interfacial Mn in the Ir(111)/N-TiN(111) coincidence interface (N-terminated TiN), 1.02 nm² of interface per solute atom, surface cell ratio 16:13, relative rotation 13.9°, residual TiN strain 0.8% / 0.8% / r2SCAN (remark: not checked against measurements; an idealized interface, with no sites tried inside the TiN) / free-surface segregation energy from a substitutional site in bulk Ir (negative if bound) (solute on the TiN fracture surface) -0.45 eV